1. Cs2LaTa6O3Br15 (space group P-31c): r²SCAN+rVV10 ab-plane hole mass 32 m_e, m*h,∥c 16 m_e
2. WLi5Br8 (space group Cmmm): r²SCAN+U hole effective mass along the a axis 25 m_e
3. Ca2AlNbO6 (space group I4/m): r2SCAN ab-plane hole mass 3.0 m_e, m*h,∥c 1.2 m_e
4. SnLa2Cl2 (space group P-3m1): r²SCAN+rVV10 ab-plane hole mass 0.74 m_e, m*h,∥c 4.7 m_e
5. AcLaAs2 (space group R-3m): r²SCAN+rVV10 ab-plane hole mass 0.35 m_e, m*h,∥c 0.37 m_e
6. Mn2KCsCl6 (space group C2/c): r²SCAN+U+rVV10 m* of holes at 4° from the a-axis 11 m_e, m*h,b 16 m_e
7. TiMgSiO5 (space group P1): r2SCAN hole eff. mass (10° from bc-plane normal) 1.7 m_e, hole mass along an axis tilted 14° from [011] 3.7 m_e, hole mass along an axis tilted 6° from [01−1] 9.9 m_e
8. Cs3BSe3O12 (space group P21/c): r2SCAN effective hole mass along a direction tilted 2° from the c axis 41 m_e
9. BaSrTe4 (space group P4/nbm): r²SCAN+rVV10 ab-plane hole mass 0.29 m_e, m*h,∥c 1.8 m_e
10. K3Pm2TbS6 (space group C2/m): r²SCAN+rVV10 m*h,b 0.68 m_e, hole effective mass along the a axis 0.68 m_e, mh* (⊥ ab plane) 3.5 m_e
11. MnMgRbTe3 (space group P21/m): r²SCAN+rVV10 m* of holes at 9° from the a-axis 0.42 m_e, m*h,b 1.3 m_e, effective hole mass along a direction tilted 9° from the normal to the a–b plane 3.3 m_e
12. BaSbO2At (space group Cmcm): r²SCAN+rVV10 m*h,∥c 1.4 m_e, hole effective mass along the a axis 1.9 m_e, m*h,b 12 m_e
13. LaCsGeS4 (space group P21/m): r²SCAN+rVV10 m*h,b 0.31 m_e, hole effective mass along the a axis 3.7 m_e, mh* (⊥ ab plane) 47 m_e
14. Ba3V4P6O24 (space group P21): r²SCAN+U m*h,b 16 m_e, m*h,∥c 29 m_e
15. WO3 (space group P-421m): r2SCAN ab-plane hole mass 34 m_e, m*h,∥c 0.90 m_e
16. Ba4SbAsCl2 (space group P2/m): r²SCAN+rVV10 m*h,b 0.51 m_e, mh* along [101] 3.1 m_e
17. BaSe2S (space group P-421m): r²SCAN+rVV10 ab-plane hole mass 1.9 m_e, m*h,∥c 2.4 m_e
18. C16H20CaO12P2 (space group P-1): r²SCAN+rVV10 hole mass 3° off the (010) normal 5.8 m_e, m*h,∥c 11 m_e, hole effective mass along a* 48 m_e
19. C12H14Cl2N4Pd2 (space group P21/c): r²SCAN+rVV10 hole eff. mass (5° from bc-plane normal) 2.6 m_e, effective hole mass along a direction tilted 5° from the c axis 10 m_e
20. CaFeTiP3O12 (space group R3c): r²SCAN+U ab-plane hole mass 1.6 m_e, m*h,∥c 8.0 m_e
21. Ba4RhSbO8 (space group Cmmm): r2SCAN hole effective mass along the a axis 2.5 m_e, m*h,∥c 3.4 m_e, m*h,b 4.0 m_e
22. C12H9NO3S2 (space group P-1): r²SCAN+rVV10 hole mass 6° off the (010) normal 12 m_e, effective hole mass along a direction tilted 6° from the c axis 48 m_e
23. ScNaGe2O6 pyroxene: r2SCAN m*h,b 3.3 m_e, effective hole mass along a direction tilted 9° from the c axis 4.0 m_e, hole eff. mass (9° from bc-plane normal) 9.0 m_e
24. C12H8FN2O2V (space group P-1): r²SCAN+rVV10 m* of holes at 5° from the a-axis 3.9 m_e, hole mass along an axis tilted 7° from [01−1] 8.1 m_e, hole mass along an axis tilted 22° from [011] 19 m_e
25. CuCsCl2 (space group R-3m): r²SCAN+rVV10 ab-plane hole mass 26 m_e, m*h,∥c 6.8 m_e
26. PtLiK3O4 (space group C2/c): r2SCAN hole mass along an axis tilted 23° from [101] 10 m_e, m*h,b 21 m_e
27. Mg4SnSi (space group R-3m): r2SCAN ab-plane hole mass 0.23 m_e, m*h,∥c 1.0 m_e
28. MnPbNaBr5 (space group C2/c): r²SCAN+U+rVV10 effective hole mass along a direction tilted 8° from the c axis 0.94 m_e, hole eff. mass (8° from bc-plane normal) 5.4 m_e, m*h,b 5.7 m_e
29. Sn2GeF8 (space group C2/m): r²SCAN+rVV10 m*h,b 2.1 m_e, effective hole mass along a direction tilted 27° from the normal to the a–b plane 2.6 m_e, hole mass along an axis tilted 2° from [10−1] 8.2 m_e
30. TcPbO4I (space group C2/m): r²SCAN+rVV10 m*h,∥c 0.34 m_e, hole effective mass along a* 24 m_e
31. BiGdO3 (space group Cm): r2SCAN effective hole mass along a direction tilted 18° from the c axis 2.1 m_e, hole eff. mass (18° from bc-plane normal) 4.0 m_e, m*h,b 11 m_e
32. NpNaO3 (space group Cc): r2SCAN hole mass along an axis tilted 21° from [101] 3.3 m_e, hole mass along an axis tilted 12° from [10−1] 13 m_e, m*h,b 16 m_e